We ran PET-OMAD-S (machine-learned potential) on AgH (P63/mmc) (remark: without LO-TO splitting) and found that its ω_max(Γ) is 924 cm⁻¹.
When hexagonal YRuGa (P-62m) is calculated with DFT (PBEsol) (remark: without LO-TO splitting), the ω_max(Γ) is 260 cm⁻¹.
When orthorhombic Ta7Mo (Cmmm) is calculated with DFT (PBEsol) (remark: without LO-TO splitting), the ω_max(Γ) is 199 cm⁻¹.
When InGa3P2Sb2 (P3m1) (+1.5% biaxial strain in the (0001) plane) is calculated with r2SCAN meta-GGA (remark: without LO-TO splitting), the ω_max(Γ) is 344 cm⁻¹.
When orthorhombic Co2C (Pnnm) is calculated with PET-OMat-S (machine-learned potential) (remark: without LO-TO splitting), the ω_max(Γ) is 677 cm⁻¹.
We ran HSE06 hybrid DFT on rhombohedral TiAlH6 (R-3) (using the CrAlH6 cell parameters) (remark: doubtful: the run may have ended in a false, metastable or unconverged electronic or spin state; without LO-TO splitting) and found that its ω_max(Γ) is 1999 cm⁻¹.
When cubic Y6InSnC2 (Fm-3m) is calculated with MACE-MPA-0 (machine-learned potential) (remark: without LO-TO splitting), the ω_max(Γ) is 450 cm⁻¹.
We ran DFT (PBEsol) on trigonal SnNbAsO6 (P312) (remark: without LO-TO splitting) and found that its ω_max(Γ) is 741 cm⁻¹.